Simulation summary

r²SCAN gives an excess carbon atom in a-Ta$_4$N (mean over cells, at the most stable site) (remark: a most stable site has a host atom moved to another place, and a lower one may have been missed; a learned potential made the glass) a distance from C to the nearest host atom of 2.14 Å and a coordination number of C of 6.
optB88-vdW//rev-vdW-DF2 predicts that the H-transfer step from adsorbed CH$_2$CH(O)CCH to the Ir(100) surface, CH$_2$CH(O)CCH* → CHCCH(CH)O* + H* (remark: the same calculation in rev-vdW-DF2 missed its lab check) has an activation barrier from the adsorbed reactant of 0.53 eV.
transition-state theory on r2SCAN+rVV10 predicts that a single Co adatom on Al(111) with 0.25 ML Bi substituted into the top layer (remark: not checked against measurements; the search for paths was incomplete; a lower route may have been missed; the adatom is metastable, as it's lower once it enters or rearranges the surface; the adatom is partly embedded, or the surface buckles under it; the added element's arrangement is assumed; the prefactor is assumed, and may be tenfold off) has a rate per path of exchange with a surface atom (25 °C) of 1.4e+10 s⁻¹, a rate per path of exchange with a surface atom (100 °C) of 5.9e+10 s⁻¹ and a rate per path of exchange with a surface atom (250 °C) of 3.3e+11 s⁻¹.
HISS gives interstitial Zn near the amorphous-SiO$_2$-on-amorphous-InGaZnO$_4$ interface (model 2) (0.7 Å into the amorphous SiO2 from interface 1, bonded to 4 O at charge +2, bonded to 4 O at charge 0, Fermi level at the VBM of amorphous InGaZnO4, against hcp Zn) (remark: one site in one model; includes a wider rearrangement of the stack; not converged with the cell's size; a hybrid's energy for a metal is a doubtful reference; not checked against measurements) a formation energy (charge +2) of -6.07 eV.
HISS predicts that silicon dangling bond backed by one germanium, one oxygen and one silicon atom near the interface of HfO$_2$/SiO$_2$ on Si$_{0.75}$Ge$_{0.25}$(001) strained to the silicon lattice (0.6 Å into the Si0.75Ge0.25 from interface 1, the upper (001) face of Si0.75Ge0.25 against SiO2, total charge 0, reaction: Si-F → bare Si + F in a nearby bond) (remark: one path at one site in one model; more than one step, with one saddle converged; a lower spin state wasn't relaxed; not checked against measurements) has a forward barrier of 3.19 eV and a reverse barrier of 0.71 eV.
r2SCAN-D4/SMD//B3LYP-D4 predicts that the cleavage of the Ge-O bond in GeF$_3$-OSi(OH)$_3$ (a model cluster for Ge silicate) by aqueous HF (3 further explicit waters, etchant at 1 mol/L, associative path) (remark: this method missed its lab check) has a Gibbs energy of the reactant complex relative to the separated reactants (25 °C) of 12.7 kJ/mol, a Gibbs energy of the first intermediate relative to the separated reactants (adduct, 25 °C) of -17.3 kJ/mol, a Gibbs energy of the second transition state relative to the separated reactants (Ge-F forms and H transfer, 25 °C) of -13.5 kJ/mol, a Gibbs energy of the second intermediate relative to the separated reactants (adduct, 25 °C) of -57.2 kJ/mol, a Gibbs energy of the third intermediate relative to the separated reactants (adduct, 25 °C) of -65.8 kJ/mol and a Gibbs energy of the fourth transition state relative to the separated reactants (Ge-O breaks and H transfer, 25 °C) of -21.7 kJ/mol.
r²SCAN gives an O atom (bonded to 3 In and 1 Zn at 1.98 to 2.24 Å) in amorphous In-Ga-Zn oxide (In:Ga:Zn = 2:1:2) (defect-free, quenched sample 6) (remark: such values missed their lab check; a learned potential made the glass) a quadrupole coupling C_Q of ¹⁷O of 1.39 MHz and a field-gradient asymmetry η of 0.80.
PBEsol on r2SCAN+rVV10 geometries predicts that a ferroelectric Pca2_1 Hf$_{0.5}$Zr$_{0.5}$O$_2$(001) film sandwiched between Mo(110) electrodes under short-circuit conditions (8 cation planes thick, ordered alloy, bcc Mo strained to fit the film, abrupt single-domain model, polarization counted from cubic fluorite, with Sr in place of all the outermost cations and 1 O removed for each outermost cation at its top interface, polarized toward the top interface) (remark: not checked against measurements; the film became distorted at an interface) has an out-of-plane electric field in the film (negative if it opposes the polarization) of 3.8 MV/cm.
r2SCAN+rVV10 gives hexagonal wurtzite GaN with 4.17% anion-site As doping (stress-free, Ga48N46As2 cell, lowest unconstrained path found for polarization reversal in 48 formula units) a volume per cation site (at the transition state) of 23.74 Å³, a c/a ratio (at the transition state) of 1.626 and a calculated band gap (at the transition state) of 1.55 eV.
DD-RSH-CAM gives lead substituting for titanium in cubic SrTiO$_3$ (remark: this charge state isn't settled) a distance from the Pb atom to its nearest neighbour, O (charge +2) of 2.00 Å, a displacement of the Pb atom from the lattice site (charge +2) of 0.22 Å, a distance from the Pb atom to its nearest neighbour, O (charge +1) of 2.07 Å, a displacement of the Pb atom from the lattice site (charge +1) of 0.03 Å, a distance from the Pb atom to its nearest neighbour, O (charge 0) of 2.07 Å and a displacement of the Pb atom from the lattice site (charge 0) of 0.00 Å.
harmonic transition-state theory on r2SCAN+rVV10//rev-vdW-DF2 predicts that CH$_3$C(O)CC(CH$_3$)O* dissociation to CH$_3$CCC(CH$_3$)O* + O* on the CoSi$_2$(110) surface exposing both Co and Si (remark: the same calculation in rev-vdW-DF2 missed its lab check on barriers; the surface itself rearranges) has a log10 of the forward rate constant in s⁻¹ (200 °C) of 7.8, a log10 of the forward rate constant in s⁻¹ (300 °C) of 8.8 and a log10 of the forward rate constant in s⁻¹ (400 °C) of 9.5.
B3LYP-D4/C-PCM gives the first intermediate in the aqueous cleavage of the Ge-O bond of Ge(OH)F2-OSiH3 (a cluster model of SiGe's oxide) by H3PO4 (3 further explicit waters, etchant at 1 mol/L, associative path; at this point: adduct) a Ge-O distance (bond to the leaving group) of 1.767 Å.
r2SCAN+rVV10 predicts that Zn and Sn co-doped wurtzite GaN (25% and 25% of cation sites, respectively) (stress-free, one quasi-random Ga24Zn12Sn12N48 cell) (remark: not checked against measurements; the gap is narrow, which makes responses unsure) has a longitudinal sound speed along c at open circuit of 7.18 km/s.
r2SCAN with HSE06 band edges predicts that a chlorine interstitial defect in cubic Dy$_2$O$_3$ (in the growth that favours it most, with chemical potentials relative to the elements of -1.25 eV for Cl) (remark: a lower state may be missing; the guest's 4f shell is frozen; not checked against measurements) has a formation energy with Fermi level at valence band top (charge +1) of 2.36 eV.
r2SCAN+rVV10//rev-vdW-DF2 predicts that the H-transfer step from adsorbed CH$_2$CNHCH to the Ni(111) surface, CH$_2$CNHCH* → CH$_2$CNHC* + H* (remark: the same calculation in rev-vdW-DF2 missed its lab check) has an activation barrier from the adsorbed reactant of 0.82 eV.
ωB97M-V/SMD//B3LYP-D4 predicts that the aqueous cleavage of the Zr-O bond of Zr(OH)3-OZr(OH)3 (a cluster model of ZrO2) by HF2⁻ (3 further explicit waters, etchant at 1 mol/L, a path on which the metal first binds the new group) (remark: this method missed its lab check; the metal has fewer neighbors than in many solids, so may react far more easily than its film; the metal may hold too few waters; ωB97M-V's barriers on metals are below measured ones; forms with a further bridge, which can be much lower, were left out) has a gas-phase electronic part of the Gibbs energy barrier at 25 °C of 37.6 kJ/mol, a continuum solvation part of the Gibbs energy barrier at 25 °C of 10.7 kJ/mol, a zero-point part of the Gibbs energy barrier at 25 °C of -0.7 kJ/mol, a thermal enthalpy part of the Gibbs energy barrier at 25 °C of -2.2 kJ/mol and an entropic (-TΔS) part of the Gibbs energy barrier at 25 °C of 4.0 kJ/mol.